Computed values

Calculations on gaseous Mg(vinyl)Cl (name: chloro(vinyl)magnesium) with binary-encounter-Bethe (BEB) theory on G0W0 levels//ωB97X-D3(BJ) (remark: not checked against measurements) yield an electron collisional ionisation rate coefficient in a Maxwellian plasma with kT_e = 2 eV of 3.7e-16 m³/s, an electron collisional ionisation rate coefficient in a Maxwellian plasma with kT_e = 3 eV of 3e-15 m³/s, an electron collisional ionisation rate coefficient in a Maxwellian plasma with kT_e = 5 eV of 1.9e-14 m³/s and an electron collisional ionisation rate coefficient in a Maxwellian plasma with kT_e = 10 eV of 9.2e-14 m³/s.
Calculations on gaseous YI2(OH) (name: hydroxodiiodoyttrium) with binary-encounter-Bethe (BEB) theory on G0W0 levels//ωB97X-D3(BJ) (remark: not checked against measurements) yield an electron collisional ionisation rate coefficient in a Maxwellian plasma with kT_e = 2 eV of 1.1e-15 m³/s, an electron collisional ionisation rate coefficient in a Maxwellian plasma with kT_e = 3 eV of 7.4e-15 m³/s, an electron collisional ionisation rate coefficient in a Maxwellian plasma with kT_e = 5 eV of 3.9e-14 m³/s and an electron collisional ionisation rate coefficient in a Maxwellian plasma with kT_e = 10 eV of 1.6e-13 m³/s.
Calculations on gaseous AsH(OH) (name: hydrido(hydroxo)arsenic) with binary-encounter-Bethe (BEB) theory on G0W0 levels//ωB97X-D3(BJ) (remark: not checked against measurements) yield an electron collisional ionisation rate coefficient in a Maxwellian plasma with kT_e = 2 eV of 2.9e-16 m³/s, an electron collisional ionisation rate coefficient in a Maxwellian plasma with kT_e = 3 eV of 1.9e-15 m³/s, an electron collisional ionisation rate coefficient in a Maxwellian plasma with kT_e = 5 eV of 1.1e-14 m³/s and an electron collisional ionisation rate coefficient in a Maxwellian plasma with kT_e = 10 eV of 4.9e-14 m³/s.
Calculations on gaseous HfOF2 (name: difluorooxohafnium) with binary-encounter-Bethe (BEB) theory on G0W0 levels//ωB97X-D3(BJ) (remark: not checked against measurements) yield an electron collisional ionisation rate coefficient in a Maxwellian plasma with kT_e = 2 eV of 1.1e-16 m³/s, an electron collisional ionisation rate coefficient in a Maxwellian plasma with kT_e = 3 eV of 1.1e-15 m³/s, an electron collisional ionisation rate coefficient in a Maxwellian plasma with kT_e = 5 eV of 8.3e-15 m³/s and an electron collisional ionisation rate coefficient in a Maxwellian plasma with kT_e = 10 eV of 4.8e-14 m³/s.
With binary-encounter-Bethe (BEB) theory on G0W0 levels//ωB97X-D3(BJ), we obtain for gaseous SbF2Br (name: bromodifluoroantimony) (remark: not checked against measurements) an electron collisional ionisation rate coefficient in a Maxwellian plasma with kT_e = 2 eV of 1.8e-16 m³/s, an electron collisional ionisation rate coefficient in a Maxwellian plasma with kT_e = 3 eV of 1.7e-15 m³/s, an electron collisional ionisation rate coefficient in a Maxwellian plasma with kT_e = 5 eV of 1.2e-14 m³/s and an electron collisional ionisation rate coefficient in a Maxwellian plasma with kT_e = 10 eV of 6.6e-14 m³/s.
With binary-encounter-Bethe (BEB) theory on Hartree-Fock orbitals with an ωB97M-V threshold, we obtain for gaseous ScH(tBu)2 (name: bis(tert-butyl)hydridoscandium) (remark: not checked against measurements) an electron collisional ionisation rate coefficient in a Maxwellian plasma with kT_e = 2 eV of 1.2e-15 m³/s, an electron collisional ionisation rate coefficient in a Maxwellian plasma with kT_e = 3 eV of 7.1e-15 m³/s, an electron collisional ionisation rate coefficient in a Maxwellian plasma with kT_e = 5 eV of 3.9e-14 m³/s and an electron collisional ionisation rate coefficient in a Maxwellian plasma with kT_e = 10 eV of 1.9e-13 m³/s.
Calculations on gaseous BH(NH2)2 (name: diaminoborane) with binary-encounter-Bethe (BEB) theory on G0W0 levels//ωB97X-D3(BJ) (remark: not checked against measurements) yield an electron collisional ionisation rate coefficient in a Maxwellian plasma with kT_e = 2 eV of 1.9e-16 m³/s, an electron collisional ionisation rate coefficient in a Maxwellian plasma with kT_e = 3 eV of 1.6e-15 m³/s, an electron collisional ionisation rate coefficient in a Maxwellian plasma with kT_e = 5 eV of 1e-14 m³/s and an electron collisional ionisation rate coefficient in a Maxwellian plasma with kT_e = 10 eV of 5.3e-14 m³/s.
With binary-encounter-Bethe (BEB) theory on G0W0 levels//ωB97X-D3(BJ), we obtain for gaseous BH(OH2) (name: aquahydridoboron) (remark: not checked against measurements; a structure keeps a stray imaginary mode) an electron collisional ionisation rate coefficient in a Maxwellian plasma with kT_e = 2 eV of 1e-15 m³/s, an electron collisional ionisation rate coefficient in a Maxwellian plasma with kT_e = 3 eV of 4.5e-15 m³/s, an electron collisional ionisation rate coefficient in a Maxwellian plasma with kT_e = 5 eV of 1.7e-14 m³/s and an electron collisional ionisation rate coefficient in a Maxwellian plasma with kT_e = 10 eV of 5.9e-14 m³/s.
Calculations on gaseous SbH2(OiPr) (name: dihydrido(isopropoxo)antimony) with binary-encounter-Bethe (BEB) theory on Hartree-Fock orbitals with an ωB97M-V threshold (remark: not checked against measurements) yield an electron collisional ionisation rate coefficient in a Maxwellian plasma with kT_e = 2 eV of 3.8e-16 m³/s and an electron collisional ionisation rate coefficient in a Maxwellian plasma with kT_e = 5 eV of 2e-14 m³/s.
Calculations on gaseous HfCl3(OMe) (name: trichloro(methoxo)hafnium) with binary-encounter-Bethe (BEB) theory on Hartree-Fock orbitals with an ωB97M-V threshold (remark: not checked against measurements) yield an electron collisional ionisation rate coefficient in a Maxwellian plasma with kT_e = 2 eV of 2.2e-16 m³/s.
Calculations on gaseous MoF5(NiPr2) (name: (diisopropylamido)pentafluoromolybdenum) with binary-encounter-Bethe (BEB) theory on G0W0 levels//ωB97X-D3(BJ) (remark: not checked against measurements) yield an electron collisional ionisation rate coefficient in a Maxwellian plasma with kT_e = 2 eV of 2.3e-16 m³/s, an electron collisional ionisation rate coefficient in a Maxwellian plasma with kT_e = 3 eV of 2.7e-15 m³/s, an electron collisional ionisation rate coefficient in a Maxwellian plasma with kT_e = 5 eV of 2.4e-14 m³/s and an electron collisional ionisation rate coefficient in a Maxwellian plasma with kT_e = 10 eV of 1.5e-13 m³/s.
With binary-encounter-Bethe (BEB) theory on G0W0 levels//ωB97X-D3(BJ), we obtain for gaseous Ga(iPr)2 (name: diisopropylgallium) (remark: not checked against measurements) an electron collisional ionisation rate coefficient in a Maxwellian plasma with kT_e = 2 eV of 1.1e-15 m³/s, an electron collisional ionisation rate coefficient in a Maxwellian plasma with kT_e = 3 eV of 6.3e-15 m³/s, an electron collisional ionisation rate coefficient in a Maxwellian plasma with kT_e = 5 eV of 3.4e-14 m³/s and an electron collisional ionisation rate coefficient in a Maxwellian plasma with kT_e = 10 eV of 1.6e-13 m³/s.
Calculations on gaseous GaMe2(iPr-amd) (name: (N,N'-diisopropylacetamidinato)dimethylgallium) with binary-encounter-Bethe (BEB) theory on G0W0 levels//ωB97X-D3(BJ) (remark: not checked against measurements) yield an electron collisional ionisation rate coefficient in a Maxwellian plasma with kT_e = 2 eV of 1e-15 m³/s, an electron collisional ionisation rate coefficient in a Maxwellian plasma with kT_e = 3 eV of 7.8e-15 m³/s, an electron collisional ionisation rate coefficient in a Maxwellian plasma with kT_e = 5 eV of 4.9e-14 m³/s and an electron collisional ionisation rate coefficient in a Maxwellian plasma with kT_e = 10 eV of 2.6e-13 m³/s.
Calculations on gaseous SnCl3(OPh) (name: trichloro(phenoxo)tin) with binary-encounter-Bethe (BEB) theory on G0W0 levels//ωB97X-D3(BJ) (remark: not checked against measurements) yield an electron collisional ionisation rate coefficient in a Maxwellian plasma with kT_e = 2 eV of 6.7e-16 m³/s, an electron collisional ionisation rate coefficient in a Maxwellian plasma with kT_e = 3 eV of 5.5e-15 m³/s, an electron collisional ionisation rate coefficient in a Maxwellian plasma with kT_e = 5 eV of 3.7e-14 m³/s and an electron collisional ionisation rate coefficient in a Maxwellian plasma with kT_e = 10 eV of 2e-13 m³/s.
With binary-encounter-Bethe (BEB) theory on G0W0 levels//ωB97X-D3(BJ), we obtain for gaseous InMe(SiMe3) (name: methyl(trimethylsilyl)indium) (remark: not checked against measurements) an electron collisional ionisation rate coefficient in a Maxwellian plasma with kT_e = 2 eV of 1.6e-15 m³/s, an electron collisional ionisation rate coefficient in a Maxwellian plasma with kT_e = 3 eV of 8.2e-15 m³/s, an electron collisional ionisation rate coefficient in a Maxwellian plasma with kT_e = 5 eV of 4e-14 m³/s and an electron collisional ionisation rate coefficient in a Maxwellian plasma with kT_e = 10 eV of 1.8e-13 m³/s.
Calculations on gaseous InH(OH) (name: hydrido(hydroxo)indium) with binary-encounter-Bethe (BEB) theory on G0W0 levels//ωB97X-D3(BJ) (remark: not checked against measurements) yield an electron collisional ionisation rate coefficient in a Maxwellian plasma with kT_e = 2 eV of 3.4e-16 m³/s, an electron collisional ionisation rate coefficient in a Maxwellian plasma with kT_e = 3 eV of 2.1e-15 m³/s, an electron collisional ionisation rate coefficient in a Maxwellian plasma with kT_e = 5 eV of 1.1e-14 m³/s and an electron collisional ionisation rate coefficient in a Maxwellian plasma with kT_e = 10 eV of 5.2e-14 m³/s.
With binary-encounter-Bethe (BEB) theory on G0W0 levels//ωB97X-D3(BJ), we obtain for gaseous ReF5 (name: rhenium pentafluoride) (remark: not checked against measurements) an electron collisional ionisation rate coefficient in a Maxwellian plasma with kT_e = 2 eV of 5.6e-17 m³/s, an electron collisional ionisation rate coefficient in a Maxwellian plasma with kT_e = 3 eV of 6.5e-16 m³/s, an electron collisional ionisation rate coefficient in a Maxwellian plasma with kT_e = 5 eV of 6.2e-15 m³/s and an electron collisional ionisation rate coefficient in a Maxwellian plasma with kT_e = 10 eV of 4.5e-14 m³/s.
With binary-encounter-Bethe (BEB) theory on G0W0 levels//ωB97X-D3(BJ), we obtain for gaseous WBr3 (name: tungsten tribromide) (remark: not checked against measurements) an electron collisional ionisation rate coefficient in a Maxwellian plasma with kT_e = 2 eV of 7.8e-16 m³/s, an electron collisional ionisation rate coefficient in a Maxwellian plasma with kT_e = 3 eV of 5.7e-15 m³/s, an electron collisional ionisation rate coefficient in a Maxwellian plasma with kT_e = 5 eV of 3.3e-14 m³/s and an electron collisional ionisation rate coefficient in a Maxwellian plasma with kT_e = 10 eV of 1.5e-13 m³/s.